First-principles data

Formula & Space group & System & Method & Remark & Voronoi spin population of the atom [electrons] & l = 0 projected spin population in the atom's PAW sphere [electrons] & Site-projected net spin of p character (PAW sphere) [electrons] & N_d↑ − N_d↓ in the atom's PAW sphere [electrons] \\
\hline
HfO2 & Pca21, no. 29 & defect pair of Sc at the Hf position and Mg at the Hf position, charge 0, spin 1/2, about C1 symmetry, nucleus: Hf with 7 O at 2.05 to 2.21 Å, 2.16 Å from the atom with the most spin & DFT-HSE06 & a lower, rearranged state exists; the electron may be partly the host's own & -0.015 & -0.001 & -0.001 & -0.015 \\